Calculated properties

Q: What does PBE0 give for the (001) surface plane of Al2Ga2SiO8 (C2/m, no. 12) (22.4 Å thin film)?
A: The calculated band gap is 4.21 eV.